DFT results

Formula  Symmetry  System  Method  Remark  Result
Hf1 Pt4 S2 Se8  P-3m1  P(Se) defect (site 1 of 4), x_P = 12.5%  DFT-LDA  -  calculated energy gap between occupied and unoccupied states 0.000 eV
HfMo11Ge4  C2  middle pair  hybrid DFT (HSE06)  -  average DOS within approximately ±0.4 eV of the Fermi level 0.393 states/eV per atom
In1 Sb5 Te9  P31m  -  r2SCAN+D3(BJ)  -  calculated band-gap energy 0.22 eV
C7 Ge1 Si6 Sn2  R3m  neutral Ge(C) defect (site 7 of 7), 48-atom supercell, elemental reference states  DFT (r2SCAN)  -  E_f 1.66 eV
Mo1 Pd12 (001)  Im-3  3.7 Å thick layer  TM  -  average DOS within approximately ±0.2 eV of the Fermi level 1.543 states/eV per atom
Cd2 O1 S1 (110)  I-42d  5.8 Å thick layer  vdW-DF3-opt1  doubtful: it includes the strain energy of another functional's geometry  surface formation energy 0.67 J m⁻²
GaAl2AsSb2  Cm  -  PET-OMat-S (machine-learned potential)  -  Voigt–Reuss–Hill shear modulus 31.44 GPa; aggregate Young's modulus Y (VRH) 78.46 GPa; ν_H 0.248; Vickers hardness (empirical model) 4.747 GPa; isotropic aggregate V_P 4.616 km/s; isotropic aggregate V_S 2.673 km/s
Cu2 In1 O4  I41/a  neutral In(Cu) defect, 28-atom supercell, elemental reference states  PET-OMat-S (machine-learned potential)  -  E_f -0.88 eV